Computed values

Within DFT (r2SCAN), La8Sn2Si in C2/m is found to have an electrons per atom (filled shells, Sn 5p) of 2.8, a band centre from the Fermi level (filled shells, Sn 5p) of -2.00 eV, an electrons per atom (filled shells, Si 3p) of 2.8 and a band centre from the Fermi level (filled shells, Si 3p) of -2.10 eV. Within r2SCAN+U, BaMo(PO4)2 in P-3 is found to have an electrons per atom (filled shells, Ba 5p) of 6.0, a band centre from the valence band top (filled shells, Ba 5p) of -11.35 eV, an electrons per atom (filled shells, Mo 4d) of 3.7, a band centre from the valence band top (filled shells, Mo 4d) of -3.82 eV, an electrons per atom (filled shells, P 3p) of 1.0 and a band centre from the valence band top (filled shells, P 3p) of -6.05 eV. Y8InSb3Te4 in R-3m was studied in r2SCAN+rVV10, where its electrons per atom (filled shells, Y 4d) equals 2.1, its band centre from the Fermi level (filled shells, Y 4d) equals -2.95 eV, its electrons per atom (filled shells, In 5s) equals 1.2, its band centre from the Fermi level (filled shells, In 5s) equals -5.58 eV, its electrons per atom (filled shells, In 5p) equals 2.6 and its band centre from the Fermi level (filled shells, In 5p) equals -1.24 eV. Within r2SCAN+U, Sr2NiO4 in Fd-3m is found to have an electrons per atom (filled shells, Ni 3d) of 7.8, a band centre from the Fermi level (filled shells, Ni 3d) of -4.31 eV, an electrons per atom (filled shells, O 2p) of 5.1 and a band centre from the Fermi level (filled shells, O 2p) of -1.74 eV. Mn3In4Cl10 in I4/mmm was studied in r2SCAN+U+rVV10, where its electrons per atom (filled shells, Mn 3d) equals 5.2, its band centre from the valence band top (filled shells, Mn 3d) equals -3.03 eV, its electrons per atom (filled shells, In 5s) equals 2.0, its band centre from the valence band top (filled shells, In 5s) equals -1.94 eV, its electrons per atom (filled shells, In 5p) equals 0.7 and its electrons per atom (filled shells, Cl 3p) equals 5.6. CaMg2MnH8 in P-3m1 was studied in DFT (r2SCAN), where its electrons per atom (filled shells, Mn 3d) equals 6.3, its band centre from the valence band top (filled shells, Mn 3d) equals -1.70 eV, its electrons per atom (filled shells, H 1s) equals 1.5 and its band centre from the valence band top (filled shells, H 1s) equals -4.01 eV. Within DFT (r2SCAN), ZnThN2 in R-3m is found to have an electrons per atom (filled shells, Zn 3d) of 9.9, a band centre from the valence band top (filled shells, Zn 3d) of -6.57 eV, an electrons per atom (filled shells, Th 6d) of 1.7, a band centre from the valence band top (filled shells, Th 6d) of -2.43 eV, an electrons per atom (filled shells, Th 5f) of 0.7 and a band centre from the valence band top (filled shells, Th 5f) of -1.30 eV. Ba5In2Ge in I4/mcm was studied in DFT (r2SCAN), where its electrons per atom (filled shells, Ge 4s) equals 1.8, its band centre from the Fermi level (filled shells, Ge 4s) equals -7.09 eV, its electrons per atom (filled shells, Ge 4p) equals 4.2 and its band centre from the Fermi level (filled shells, Ge 4p) equals -0.86 eV.